Compound; System; Functional; Remark; Result
amorphous SiO2 surface with OH at an areal density of 4.1 nm⁻²; "C atom (bonded to 2 H, N and C; C-N 1.50 Å, C-C 1.52 Å) of intact adsorbed Hf(NEtMe)4, coverage 0.69 × 10¹⁴ cm⁻²"; r²SCAN ΔSCF on r²SCAN+rVV10 geometries; "not checked against measurements; one small patch, and a learned potential made the glass; the surface is metastable, as it has a lower form; at best metastable, as a reacted form is lower"; "C 1s binding energy shift relative to C bonded to 2 H, N and C in gas-phase Hf(NEtMe)4 0.64 eV; initial-state part of the C 1s shift (relative to C bonded to 2 H, N and C in gaseous Hf(NEtMe)4) 1.30 eV; final-state (screening) part of the C 1s shift (relative to C bonded to 2 H, N and C in gaseous Hf(NEtMe)4) -0.66 eV"
(010)-oriented β-Ga2O3 with a hydroxylated surface (terminal OH: 5.8 × 10¹⁴ cm⁻², bridging OH: 5.8 × 10¹⁴ cm⁻²); "C atom (in C3H9Si; bonded to 3 H and Si; one of 3 alike) of the adsorbed product of the step O-H* + SiMe3(NMe2) → O-SiMe3* + HNMe2, coverage 0.73 × 10¹⁴ cm⁻²"; HSE06 ΔSCF on r²SCAN+rVV10 geometries; "not checked against measurements; the product may have lower forms"; C 1s binding energy shift vs. C bound to 3 H and Si in gas-phase DMATMS -0.82 eV
clean Cu(111); C atom (bonded to H and 2 C) of intact adsorbed acetylacetone (enol), coverage 1.14 × 10¹⁴ cm⁻²; PBEsol ΔSCF on r²SCAN+rVV10 geometries; not checked against measurements; core-level C 1s binding-energy shift (relative to C bonded to H and 2 C in gaseous Hacac, after adding the adsorbate-free surface's work function) -0.98 eV
amorphous Si3N4 with 4.3 NH2 and 4.3 NH per nm²; C atom (bonded to 2 H, N and C) of intact adsorbed BuNH2, coverage 0.86 per nm²; PBEsol ΔSCF on r²SCAN+rVV10 geometries; "not checked against measurements; one small patch, and a learned potential made the glass; the surface is metastable, as it has a lower form; a bond of the surface opens"; core-level C 1s binding-energy shift (relative to C bonded to 2 H, N and C in gaseous BuNH2) -0.35 eV
clean α-Al2O3(0001); "C atom (in C2H5Al; bonded to 2 H, C and Al) of reacted AlEt3 (split into C2H5Al (on O) and 2 × C2H5 (on Al)), coverage 0.73 × 10¹⁴ cm⁻²"; PBEsol ΔSCF on r²SCAN+rVV10 geometries; "not checked against measurements; other products may be lower"; XPS chemical shift of C 1s with respect to C bound to 2 H, C and Al in gaseous triethylaluminium -1.22 eV
pristine TiN(100); "C atom (bonded to 3 H and Si; one of 3 alike) of intact adsorbed SiMe3(OMe), coverage 0.86 × 10¹⁴ cm⁻²"; RPBE ΔSCF on r²SCAN+rVV10 geometries; "not checked against measurements; the hole is probably overscreened in this small cell"; core-level C 1s binding-energy shift (relative to C bonded to 3 H and Si in gaseous SiMe3(OMe), after adding the adsorbate-free surface's work function) -1.54 eV
bare RuAl(110); "C atom (bonded to 2 C and O, and to Ru of the surface; one of 2 alike) of intact adsorbed acetylacetone (enol), coverage 1.00 per nm²"; r²SCAN ΔSCF on r²SCAN+rVV10 geometries; not checked against measurements; "core-level C 1s binding-energy shift (relative to C bonded to O and 2 C in gaseous Hacac, 1.31, 1.38 and 1.49 Å from its heavy neighbours, after adding the adsorbate-free surface's work function) -2.25 eV; initial-state part of the C 1s shift (relative to C bonded to O and 2 C in gaseous Hacac, 1.31, 1.38 and 1.49 Å from its heavy neighbours, after adding the adsorbate-free surface's work function) 0.71 eV; final-state (screening) part of the C 1s shift (relative to C bonded to O and 2 C in gaseous Hacac, 1.31, 1.38 and 1.49 Å from its heavy neighbours, after adding the adsorbate-free surface's work function) -2.96 eV"
clean Ru(0001); "C atom (bonded to 3 H and C; one of 3 alike) of intact adsorbed tBuNH2, coverage 0.99 × 10¹⁴ cm⁻²"; PBEsol ΔSCF on r²SCAN+rVV10 geometries; not checked against measurements; core-level C 1s binding-energy shift (relative to C bonded to 3 H and C in gaseous tBuNH2, after adding the adsorbate-free surface's work function) -0.67 eV
clean Si(100)-p(2×2) surface with asymmetric dimers; "C atom (in CH3; bonded to 3 H, and to Si of the surface) of reacted AlMe3 (split into C2H6Al (on Si) and CH3 (on Si)), coverage 0.85 × 10¹⁴ cm⁻²"; PBEsol ΔSCF on r²SCAN+rVV10 geometries; "not checked against measurements; other products may be lower"; C 1s core-level shift with respect to C bound to 3 H and Al in gaseous TMA -0.64 eV
hydroxylated anatase TiO2(001) surface (4.7 terminal OH/nm²); "C atom (in C2H5Zn; bonded to 2 H, C and Zn) of the adsorbed product of the step O-H* + ZnEt2 → O-ZnEt* + C2H6, coverage 0.78 × 10¹⁴ cm⁻²"; PBEsol ΔSCF on r²SCAN+rVV10 geometries; "not checked against measurements; the real surface's full reconstruction is left out; the product may have lower forms"; core-level C 1s binding-energy shift (relative to C bonded to 2 H, C and Zn in gaseous ZnEt2) -0.56 eV
pristine NiAl(110); "C atom (bonded to O and Ni; one of 2 alike) of intact adsorbed Ni(CO)4, coverage 1.08 × 10¹⁴ cm⁻²"; r²SCAN ΔSCF on r²SCAN+rVV10 geometries; "not checked against measurements; partly dissociated, with a bond stretched by over 18%; at best metastable, as a reacted form is lower"; "XPS chemical shift of C 1s vs. C bonded to O and Ni in the free Ni(CO)4 molecule, corrected by adding the adsorbate-free surface's work function -2.71 eV; initial-state part of the C 1s shift (relative to C bonded to O and Ni in gaseous Ni(CO)4, after adding the adsorbate-free surface's work function) 0.28 eV; final-state (screening) part of the C 1s shift (relative to C bonded to O and Ni in gaseous Ni(CO)4, after adding the adsorbate-free surface's work function) -2.99 eV"
clean Co(0001); "C atom (bonded to 2 F and C, and to Co of the surface; one of 2 alike) of intact adsorbed hexafluorobutadiene, coverage 1.19 × 10¹⁴ cm⁻²"; RPBE ΔSCF on r²SCAN+rVV10 geometries; not checked against measurements; chemical shift of the carbon 1s binding energy relative to C with 2 F and one C as neighbours in C4F6 vapour after adding the work function of the surface without adsorbate -3.28 eV
SiO2/4H-SiC(11-20) stack; "added C atom (bonded to 1 O at 1.20 Å, 1 C at 1.53 Å and 1 Si at 1.92 Å; 0.8 Å into the amorphous SiO2 from the interface) at interstitial C (charge 0; 0.8 Å into the amorphous SiO2 from the interface) in a stack"; r²SCAN ΔSCF on HSE06 geometries; "atoms' shifts narrowly missed their lab check; one small model of the interface; atoms move off their sites; includes this model's interface dipole"; C 1s BE shift (reference: mean peak position inside defect-free 4H-SiC) 3.16 eV
bare NiSi(010), in the setting Pnma, whose b is the shortest axis; "C atom (in C2H5S; bonded to 2 H, C and S) of reacted EtSH (split into C2H5S (on Si) and H (on Si)), coverage 0.89 per nm²"; PBEsol ΔSCF on r²SCAN+rVV10 geometries; "not checked against measurements; the thin slab distorts; the surface is metastable, as it has a lower form; other products may be lower"; core-level C 1s binding-energy shift (relative to C bonded to 2 H, C and S in gaseous EtSH, after adding the adsorbate-free surface's work function) -1.88 eV
clean Ir(111); C atom (bonded to 2 H, C and Al, and to Ir of the surface) of intact adsorbed AlEt3, coverage 0.98 × 10¹⁴ cm⁻²; PBEsol ΔSCF on r²SCAN+rVV10 geometries; "not checked against measurements; partly dissociated, with a bond stretched by over 18%"; core-level C 1s binding-energy shift (relative to C bonded to 2 H, C and Al in gaseous AlEt3, after adding the adsorbate-free surface's work function) 0.26 eV
clean W(110); "C atom (bonded to H, N and C, and to W of the surface; one of 2 alike) of intact adsorbed pyrrole, coverage 0.88 × 10¹⁴ cm⁻²"; r²SCAN ΔSCF on r²SCAN+rVV10 geometries; not checked against measurements; "core-level C 1s binding-energy shift (relative to C bonded to H, N and C in gaseous pyrrole, after adding the adsorbate-free surface's work function) -1.07 eV; initial-state part of the C 1s shift (relative to C bonded to H, N and C in gaseous pyrrole, after adding the adsorbate-free surface's work function) 1.97 eV; final-state (screening) part of the C 1s shift (relative to C bonded to H, N and C in gaseous pyrrole, after adding the adsorbate-free surface's work function) -3.04 eV"